DFT results

* amorphous Al2O3 with 7.2 OH per nm², reaction O-H* + Mo(PhEt)2 → O-Mo(PhEt)(PhEt·H)* (Mo(PhEt)2 = bis(ethylbenzene)molybdenum) at a full inhibitor layer of bis(dimethylamino)dimethylsilane (bound by SiMe2(NMe2)2 + H* → SiC4H12N* + C2H7N; 1.8 per nm²), 1.11 nm² cell, gas at 10 Pa: transition-state theory on HSE06-D3(BJ)//r2SCAN+rVV10 (remark: not checked against measurements; a spectator ligand has slipped on or left its metal; an unconfirmed saddle; crowded by its periodic images; one patch of a glass that a learned potential made; the product can fall back, so it assumes a further step that takes 1 s; the slab has a lower form; with estimated vibrations) log₁₀ of the net reaction rate per surface site (s⁻¹) at 150 °C, side reactions ignored -32.7, log₁₀ of the net reaction rate per surface site (s⁻¹) at 250 °C, side reactions ignored -29.5, log₁₀ of the net reaction rate per surface site (s⁻¹) at 350 °C, side reactions ignored -27.4
* methylated amorphous SiO2 as a model for SiOCH, with 2.8 Si–CH3 nm⁻² and 1.4 OH nm⁻², reaction Ru(PhEt)(Et-chd) → Ru(PhEt)* + Et-chd (Ru(PhEt)(Et-chd) = (1-ethyl-1,4-cyclohexadiene)(ethylbenzene)ruthenium) at a full inhibitor layer of (dimethylamino)trimethylsilane (bound by SiMe3(NMe2) + H* → SiC3H9* + C2H7N; 0.7 per nm²), 1.45 nm² cell, gas at 10 Pa: transition-state theory on optB88-vdW//r2SCAN+rVV10 (remark: not checked against measurements; crowded by its periodic images; no saddle was found; one patch of a glass that a learned potential made; the products lie above the transition state; the slab may have a lower form; with estimated vibrations) log₁₀ of the net reaction rate per surface site (s⁻¹) at 150 °C, side reactions ignored -36.0, log₁₀ of the net reaction rate per surface site (s⁻¹) at 250 °C, side reactions ignored -29.1, log₁₀ of the net reaction rate per surface site (s⁻¹) at 350 °C, side reactions ignored -24.4
* clean Mo(110), reaction Mo(cht)(CO)3 → Mo(cht)(CO)3* (between the inhibitors; Mo(cht)(CO)3 = tricarbonyl(cycloheptatriene)molybdenum) at a full inhibitor layer of ethanol (bound by EtOH → C2H5O* + ½ H2; 5.9 per nm²), 1.54 nm² cell, gas at 10 Pa: transition-state theory on rev-vdW-DF2//r2SCAN+rVV10 (remark: not checked against measurements; from a constrained structure, not a true saddle; the inhibitors move aside, over an unknown barrier; the top may be a constrained point on the way into the layer; with estimated vibrations) log₁₀ of the net reaction rate per surface site (s⁻¹) at 150 °C, side reactions ignored -22.1, log₁₀ of the net reaction rate per surface site (s⁻¹) at 250 °C, side reactions ignored -18.6, log₁₀ of the net reaction rate per surface site (s⁻¹) at 350 °C, side reactions ignored -16.3
* amorphous HfO2 film surface with an areal OH density of 6.7/nm², reaction Hf(NMe2)4 → HfC8H24N4(H)* (in which the surface's O-H bond parts, with what it took from the surface in brackets; Hf(NMe2)4 = tetrakis(dimethylamido)hafnium) at a full inhibitor layer of hexamethyldisilazane (bound by SiMe3(NHSiMe3) + H* → SiC3H9* + SiC3H11N; 2.5 per nm²), 1.19 nm² cell, gas at 10 Pa: transition-state theory on ωB97M-V//r2SCAN+rVV10 (remark: not checked against measurements; a product has no bond to the surface, and might desorb; one patch of a glass that a learned potential made; the product can fall back, so it assumes a further step that takes 1 s; with estimated vibrations) log₁₀ of the net reaction rate per surface site (s⁻¹) at 150 °C, side reactions ignored -12.0, log₁₀ of the net reaction rate per surface site (s⁻¹) at 250 °C, side reactions ignored -13.7, log₁₀ of the net reaction rate per surface site (s⁻¹) at 350 °C, side reactions ignored -14.8